Simulation summary

Crystal; Symmetry; Method; Shear modulus G [GPa]; Modulus of elasticity in tension [GPa]
WFe intermetallic; P6_3/mmc; DFT (r2SCAN); 70; 191
half-Heusler CoNbSb; -; DFT (r2SCAN); 59; 157
Mn3FePt2 intermetallic; Cmmm; DFT (r2SCAN); 84; 212
InGaN2; Pna21; DFT (r2SCAN); 80; 208
Fe4Al2O9; P-3c1; DFT (r2SCAN); 104; 271
FePd6Au; I41/amd; DFT (r2SCAN); 53; 145
SnAsTe; P-3m1; r²SCAN+rVV10; 20; 50
ordered W0.875Mo0.125; R-3m; DFT (r2SCAN); 158; 406